* a shorted capacitor of polar (Pca21) Hf0.5Zr0.5O2 (001) between N-ended HfN(111) electrodes, 8 cation planes thick, ordered alloy, rock-salt HfN strained to fit the film, abrupt single-domain model, polarization counted from cubic fluorite: r2SCAN+rVV10 (remark: not checked against measurements) algebraically smaller principal strain of the electrode made commensurate with the film (compression negative) -5.3 %, maximum principal strain of the electrode matched to the film (tensile positive) -5.1 %
* shorted thin-film capacitor of wurtzite-structured Ga0.67Sc0.33N(0001) with Si-terminated NiSi2(111) as top and bottom electrodes, 8 cation planes, zigzag-chain ordering, coherently strained CaF2-structure NiSi2, abrupt single-domain: r2SCAN+rVV10 (remark: not checked against measurements) algebraically smaller principal strain of the electrode made commensurate with the film (compression negative) -1.4 %, maximum principal strain of the electrode matched to the film (tensile positive) -1.3 %
* shorted thin-film capacitor of wurtzite-structured Zn0.67Mg0.33O(0001) with Al-terminated NiAl(001) as top and bottom electrodes, 8-cation-plane film, minority cations ordered in zigzag chains, CsCl-prototype NiAl strained to the film's in-plane lattice, single domain: r2SCAN+rVV10 (remark: not checked against measurements) algebraically smaller principal strain of the electrode made commensurate with the film (compression negative) -1.9 %, maximum principal strain of the electrode matched to the film (tensile positive) 2.0 %
* a shorted capacitor of wurtzite Zn0.67Mg0.33O (0001) between Ti-ended TiB2(0001) electrodes, 8 cation planes thick, ordered alloy with zigzag chains of the rarer cation, AlB2-type TiB2 strained to fit the film, single domain: r2SCAN+rVV10 (remark: not checked against measurements) algebraically smaller principal strain of the electrode made commensurate with the film (compression negative) -7.3 %, maximum principal strain of the electrode matched to the film (tensile positive) -7.2 %
* MFM capacitor of tetragonal (P4mm) PbZr0.5Ti0.5O3 (001) with its VN(001) top and bottom electrodes shorted, 17 cation planes thick, ending in PbO, ordered alloy, rock-salt VN strained to fit the film, abrupt single-domain model: r2SCAN+rVV10 (remark: not checked against measurements) algebraically smaller principal strain of the electrode made commensurate with the film (compression negative) -2.7 %, maximum principal strain of the electrode matched to the film (tensile positive) -2.7 %
* a shorted capacitor of tetragonal (P4mm) KNbO3 (001) between Ru-ended RuAl(001) electrodes, 16 cation planes thick, ending in NbO2 below and KO above, CsCl-type RuAl strained to fit the film, abrupt single-domain model: r2SCAN+rVV10 (remark: not checked against measurements) algebraically smaller principal strain of the electrode made commensurate with the film (compression negative) -5.8 %, maximum principal strain of the electrode matched to the film (tensile positive) -5.8 %
* MFM capacitor of tetragonal (P4mm) KNbO3 (001) with its VN(001) top and bottom electrodes shorted, 16 cation planes thick, ending in NbO2 below and KO above, rock-salt VN strained to fit the film, started as one domain: r2SCAN+rVV10 (remark: not checked against measurements) algebraically smaller principal strain of the electrode made commensurate with the film (compression negative) -3.1 %, maximum principal strain of the electrode matched to the film (tensile positive) -3.1 %
* shorted thin-film capacitor of wurtzite-structured ZnO(0001) with Ti-terminated TiN(111) as top and bottom electrodes, single-domain film of 8 cation layers, rocksalt TiN strained to the film lattice: r2SCAN+rVV10 (remark: not checked against measurements) algebraically smaller principal strain of the electrode made commensurate with the film (compression negative) -4.7 %, maximum principal strain of the electrode matched to the film (tensile positive) -4.7 %
* short-circuited ZrN(111)/ZrO2(001)/ZrN(111) capacitor with a polar Pca2_1 film and N-terminated electrodes, 8 cation planes thick, rock-salt ZrN strained to fit the film, single domain, polarization counted from cubic fluorite: r2SCAN+rVV10 (remark: not checked against measurements) algebraically smaller principal strain of the electrode made commensurate with the film (compression negative) -6.2 %, maximum principal strain of the electrode matched to the film (tensile positive) -6.0 %